First-principles data

DFT-r2SCAN predicts that AgBGeO4 [I-4] has a lowest optical phonon at the zone centre (negative if imaginary) of 99.61 cm⁻¹, a mean lattice thermal conductivity at 300 K of 4.608 W/(m K), a lattice thermal conductivity along the c axis at 300 K of 4.152 W/(m K) and a mean lattice thermal conductivity at 300 K with a single isotope of each element of 4.644 W/(m K). HISS gives ZrPd2Zn [I4/mmm] a calculated band gap of 0.00 eV. DFT-PBEsol predicts that KTaF6 [R-3m] has a calculated smallest direct gap of 6.336 eV. MS2 predicts that antiperovskite Mn3ZnN has a net moment of 1.96 μB/atom. DFT-r2SCAN gives IrGaS [Pmn21] a hole mass (harmonic mean over directions) of 0.340 m_e. DFT-HSE06 gives GaSnSb [P-3m1] (-3% uniaxial strain along [1-100]) an energy relative to the unstrained cell of 6.511 meV/atom and a uniaxial stress, positive in tension of -2.220 GPa. DFT-PBEsol gives LaAgAs [P-6m2] a density of 7.708 g/cm³, a mean distance to the nearest neighbour of 2.785 Å, a lattice constant a of 4.400 Å, a lattice constant c of 4.133 Å and a mean distance from the Ag site to its 3 nearest neighbours of 2.541 Å. DFT-r2SCAN predicts that AgPbTeF [P4/nmm] (at 3 GPa) has a calculated band gap of 1.16 eV. DFT-HSE06 gives ordered Zr0.5Ti0.5Si [Pmn21] (remark: doubtful: it includes the strain energy of another functional's geometry) an energy of formation of -0.91 eV/atom. PBE0-1/3 gives wurtzite BeO [P63mc] a calculated band gap of 11.22 eV. In experiments on BeO (P63mc), the band gap is 10.6 eV. PET-OMAD-S (machine-learned potential) predicts that Ir2PdZn3 [Cmmm] has a bulk modulus of 199 GPa. DFT-r2SCAN gives CdMg7S5Se3 [P3m1] a mean electron mass of 0.32 m_e. DFT-PBEsol gives NbNi2 [Immm] a lowest optical phonon at the zone centre (negative if imaginary) of 167.7 cm⁻¹. rSCAN gives Cs3Au2I [P4/mmm] a calculated band gap of 1.92 eV. DFT-PBEsol gives ZnGa2Se2 [R-3m] a hole mass (harmonic mean over directions) of 0.169 m_e, a shear modulus (Hill average) of 10.34 GPa, a Young's modulus (Hill average) of 26.68 GPa, an elastic constant C11 of 69.90 GPa and an elastic constant C12 of 17.91 GPa. DFT-PBEsol gives AuIn2Cu2Sb [R-3m] a density of 9.550 g/cm³, a mean distance to the nearest neighbour of 2.706 Å, a lattice constant a of 4.250 Å, a lattice constant c of 22.53 Å and a mean distance from the Cu site to its first shell of neighbours of 2.665 Å.